Simulation summary

(010)-oriented orthorhombic calcium dihydride surface, 8.8 Å thick film / r2SCAN meta-GGA / electron affinity χ 0.92 eV
AsGeSe [#52], two-dimensional (2D) nanosheet, layer count 1 / HSE06 hybrid DFT / electron affinity χ 3.47 eV
ThCoSi3 [I4mm] / r2SCAN meta-GGA / lattice parameter a 4.159 angstrom / unit-cell edge length c 9.437 angstrom
BaPbTi2O6 [I4mm], Sb substituting for Pb, 1 in 4 / vdW-DF2 (remark: doubtful: the moment doesn't fit the electron count, so bands are partly filled on this k-mesh) / total spin moment per cell 0.778 μ_B / max. atomic spin moment m_s 0.186 μ_B
(111)-oriented molybdenum surface [#229], 9.9 Å thick film / revPBE / density of states within about 0.2 eV of the Fermi energy 0.734 states/eV per atom
AlGaNP [#25], Zn_Ga defect, 1 in every 8 substituted / DFT (PBE) / density of states within about 0.4 eV of the Fermi energy 0.123 states/eV per atom
Ba₃KRbSr₃ [#6] / r2SCAN meta-GGA / density 2.503 g/cm3 / average nearest-neighbour interatomic distance 4.420 angstrom / lattice parameter a 9.062 angstrom / b 7.442 angstrom / unit-cell edge length c 9.072 angstrom / angle between the a and c axes of the conventional cell 119.9 °
NbSe₈V₃ [#12] / PET-OMat-S (machine-learned potential) / ΔH_f -0.61 eV per atom
(112̄0)-oriented CoRh surface [#166], 7.8 Å thick film / DFT (PBEsol) / surface energy σ 2.62 J m-2
BrCl₃N₄Zr₄, neutral Br_Cl defect (site 2 of 2) in a sheet, 36-atom cell, μ_i = μ_i(pure element) / r²SCAN+D3(BJ) (remark: doubtful: it includes the strain energy of another functional's geometry) / formation energy E_f 0.40 eV
rutile HfO2 [P42/mnm], (001) surface, 11.2 Å film / RPBE / electron affinity χ 1.41 eV [lab value: HfO2 (phase not stated): electron affinity 2.5 eV]
BaCaSi4 [C2221] / PET-OMAD-S (machine-learned potential) / ΔH_f -0.39 eV per atom
As₂Ca₃O₈ [#166] / DFT (PBEsol) / average volume per atom 12.6 Å³ per atom
SeTe₃Zn₄ [#215] / PBE+U / bulk modulus 45 GPa
(001)-oriented barium monosilicide surface [#63], 22.5 Å thick film / DFT (PBEsol) / E_vac − E_F 2.46 eV
NiSbSe₄ [#10], neutral Sbᵢ defect, supercell of 24 atoms / DFT (PBE) / density of states within about 0.4 eV of the Fermi energy 0.501 states/eV per atom
Al₃As₂P [#44] / DFT (PBE) / lattice parameter a 3.997 angstrom / b 11.99 angstrom / unit-cell edge length c 5.653 angstrom
β-trisilicon tetranitride [#176], neutral V_N defect (site 2 of 2), supercell of 28 atoms / DFT (PBE) (remark: doubtful) / total spin moment per cell 0.499 μ_B / max. atomic spin moment m_s 0.074 μ_B
(101̄0)-oriented dihafnium sulfide surface [#194], 11.6 Å thick film / DFT (PBE) (remark: doubtful: it includes the strain energy of another functional's geometry) / surface energy σ 2.02 J m-2
diarsenic triselenide [#12], two-dimensional (2D) nanosheet, thickness of 3 layers / rev-vdW-DF2 / electron affinity χ 4.56 eV
Janus PtSSe [P3m1], sheet, 2 layers / PBE+D3(BJ) (remark: doubtful) / electron affinity χ 5.32 eV
C40 NbSi2 [P6222] / WC / density of states within about 0.4 eV of the Fermi energy 0.329 states/eV per atom
Lu3GaO6 [R-3] / SevenNet-l3i5 (machine-learned potential) / ΔH_f -3.23 eV per atom
SnGe2Te3 [Cm], (010) surface, 8.5 Å film / DFT (PBEsol) / electron affinity χ 4.05 eV
GaInSe₂ [#186], two-dimensional (2D) nanosheet, layer count 1 / r²SCAN+D4 (remark: doubtful) / electron affinity χ 4.28 eV
(100)-oriented alpha-ThSi2-type lanthanum disilicide surface, 8.7 Å thick film / PET-OMat-S (machine-learned potential) / surface energy σ 0.93 J m-2
AlN₅Sc₄ [#12], neutral V_N defect (next to 6 Sc), supercell of 30 atoms / DFT (PBE) / average outward breathing displacement of the defect's nearest neighbours 0.074 angstrom / maximum host-atom displacement Δr_max 0.084 angstrom
1T-stannic selenide [#164], neutral Sn_Se defect, supercell size: 27 atoms, chemical potential limit: Se-rich / r²SCAN+rVV10 (remark: doubtful: it includes the strain energy of another functional's geometry) / formation energy E_f 3.64 eV
magnesium telluride, (112̄0)-oriented film, ≈9 Å thick, Te → Se substitution at the outermost Te sites / DFT (PBEsol) / electron affinity χ 3.44 eV
CdZn₅ [#187], neutral V_Zn defect (site 3 of 3), supercell of 24 atoms / r2SCAN meta-GGA / density of states within about 0.4 eV of the Fermi energy 0.243 states/eV per atom
N₄NbTaZr₂ [#187], neutral Ta_Nb defect, supercell of 32 atoms / DFT (PBE) / density of states within about 0.4 eV of the Fermi energy 0.379 states/eV per atom
(001)-oriented β-molybdenum monoboride surface [#63], 10.7 Å thick film / DFT (PBEsol) / density of states within about 0.2 eV of the Fermi energy 0.610 states/eV per atom